Computed values

With DFT (r2SCAN), we obtain for a Zn atom (bonded to 5 O; 2.61 Å from the defect) at interstitial H (charge -1; as a hydroxyl; nearest metals Ga at 2.2 Å, In at 2.5 Å, Zn at 2.6 Å, Ga at 2.7 Å and Ga at 2.8 Å) in amorphous InGaZnO4 (cooled at 3 K/ps) (remark: such values missed their lab check; a learned potential made the glass; it may ionize in a larger cell; metals trap two of the electrons, and in HSE06 such forms are almost never as stable as charge +1; includes a lasting rearrangement of the glass) a ⁶⁷Zn quadrupolar coupling constant C_Q of -25.7 MHz and an EFG asymmetry parameter η of 0.27.